Calculated properties

*CH3O → *CH3 + *O over Ru(0001) / RPBE//rev-vdW-DF2 / activation barrier from the adsorbed reactant: 1.33 eV
H2 dissociation (H2* → 2 H*) on Mo(110) with 1.7 preadsorbed (CH3)3CN per nm², 1.75 nm² cell / rev-vdW-DF2 (remark: this method missed its lab check on clean surfaces' barriers) / activation barrier from the adsorbed reactant: 0.07 eV / reverse activation barrier from the separately adsorbed products: 1.21 eV / energy of the transition state relative to the gas-phase reactant: -0.32 eV
reaction Rh(cyclo[CH2CH2CHCHCH2CHCHCH])(acac)* → Rh(acac)* + cyclo[CH2CH2CHCHCH2CHCHCH]* on Rh(111), acac: acetylacetonate / rev-vdW-DF2 (remark: this method missed its lab check; the path may rise further; only an estimate, as no saddle converged) / activation barrier from the adsorbed reactant: 1.68 eV
the reaction MoO(OH)Cl2* → MoO2Cl2* + H* on Si-terminated hexagonal MoSi2(10-11) / RPBE//rev-vdW-DF2 / activation barrier from the adsorbed reactant: 0.72 eV